First-principles data

Crystal  Symmetry  Case  Functional  Remark  Result
Pt2SnTiS8  #12  uniaxial [001] strain of +1.6%  r2SCAN  -  strain energy 1.156 meV atom⁻¹; σ_uniaxial (tensile > 0) 1.176 GPa
Au5Pt  #189  under uniaxial strain of -3% in the [1-100] direction, other dimensions fixed  PET-MAD-S 1.6 (machine-learned potential)  -  strain energy 9.371 meV atom⁻¹; σ_uniaxial (tensile > 0) -6.127 GPa
ferruccite (NaBF4)  Cmcm  +1.2% uniaxial strain along [001]  LDA  -  strain energy 0.419 meV atom⁻¹; σ_uniaxial (tensile > 0) 0.990 GPa
RhMn3Ti4  #123  uniaxial [110] strain of -3%  r2SCAN  -  strain energy 7.640 meV atom⁻¹; σ_uniaxial (tensile > 0) -5.778 GPa
Ga4In3SbAs6  #8  biaxially strained by -1% in the (001) plane  PBEsol  -  strain energy 2.228 meV atom⁻¹; average of the two in-plane principal stresses (tension taken as positive) -1.284 GPa
Cu2BaO2  #141  biaxially strained by -3% in the (110) plane  rigid-ion Morse (force field)  doubtful: it relaxed to a cell whose proportions differ from the given one's by over 8%  strain energy 7.766 meV atom⁻¹; average of the two in-plane principal stresses (tension taken as positive) -2.617 GPa
AgZnGaS3  Cm  +2% biaxial strain in the (001) plane, other dimensions held  PBEsol  -  strain energy 6.956 meV atom⁻¹; average of the two in-plane principal stresses (tension taken as positive) 2.959 GPa
Zn4NaAs3  #166  uniaxial [11-20] strain of -0.8%  PET-OMat-S (machine-learned potential)  -  strain energy 0.280 meV atom⁻¹; σ_uniaxial (tensile > 0) -0.564 GPa
wurtz-stannite CdCu2SiS4  -  (010) plane strained biaxially by +1.5%, remaining dimensions unchanged  PBEsol  -  strain energy 4.750 meV atom⁻¹; average of the two in-plane principal stresses (tension taken as positive) 2.798 GPa
SrZrO3  Pnma  -1.2% uniaxial strain along [100]  rigid-ion Morse (force field)  -  strain energy 1.251 meV atom⁻¹; σ_uniaxial (tensile > 0) -2.370 GPa
Rh2O3(II)-type iron sesquioxide  #60  biaxially strained by -0.75% in the (100) plane  PBEsol  doubtful  strain energy 1.879 meV atom⁻¹; average of the two in-plane principal stresses (tension taken as positive) -4.691 GPa
Ti2MgC  #166  shear strain of +3.6% between the [11-20] and [0001] directions  SevenNet-0 (machine-learned potential)  -  strain energy 1.460 meV atom⁻¹; tangential stress 0.842 GPa
PtPdTa6  #200  uniaxial [111] strain of -1.6%  EAM (force field)  -  strain energy 1.279 meV atom⁻¹; σ_uniaxial (tensile > 0) -1.370 GPa
NiAs-type BaO  P63/mmc  -1% biaxial strain in the (10-10) plane  LDA  -  strain energy 1.766 meV atom⁻¹; average of the two in-plane principal stresses (tension taken as positive) -1.487 GPa
PtZrSi  #62  uniaxial [100] strain of +3.6%  r2SCAN+SOC  -  strain energy 14.14 meV atom⁻¹; σ_uniaxial (tensile > 0) 7.429 GPa
Sn3TiS7Se  #160  uniaxial [0001] strain of -2%  PET-MAD-S 1.6 (machine-learned potential)  -  strain energy 2.669 meV atom⁻¹; σ_uniaxial (tensile > 0) -1.817 GPa
Mg3Cd4S2Se5  #160  biaxially strained by +1.2% in the (11-20) plane  PBEsol  -  strain energy 2.206 meV atom⁻¹; average of the two in-plane principal stresses (tension taken as positive) 1.540 GPa
CoNi2  C2/m  -3% uniaxial strain along [010]  MEAM (force field)  -  strain energy 5.133 meV atom⁻¹; σ_uniaxial (tensile > 0) -4.873 GPa
SnBiSe3  R-3  +0.8% biaxial strain in the (0001) plane  vdW-DF2  -  strain energy 0.817 meV atom⁻¹; average of the two in-plane principal stresses (tension taken as positive) 0.497 GPa
AlCu6Ti5  #71  biaxially strained by +0.8% in the (010) plane  EAM (force field)  doubtful: it relaxed to a cell whose proportions differ from the given one's by over 8%  strain energy 0.091 meV atom⁻¹; average of the two in-plane principal stresses (tension taken as positive) 0.137 GPa
Pd7Ta  #139  (110) plane strained biaxially by +3%, remaining dimensions unchanged  EAM (force field)  -  strain energy 28.91 meV atom⁻¹; average of the two in-plane principal stresses (tension taken as positive) 9.253 GPa
Cs2CoSeSF  Cm  -1% uniaxial strain along [11-20]  r2SCAN  -  strain energy 0.561 meV atom⁻¹; σ_uniaxial (tensile > 0) -0.770 GPa
SrHOF  #186  shear strain of +1.5% between the [1-100] and [11-20] directions  PET-OMat-S (machine-learned potential)  -  strain energy 0.155 meV atom⁻¹; tangential stress 0.283 GPa
BiLi9Sb2  #71  (001) plane strained biaxially by +1.5%, remaining dimensions unchanged  HSE06  -  strain energy 2.202 meV atom⁻¹; average of the two in-plane principal stresses (tension taken as positive) 1.282 GPa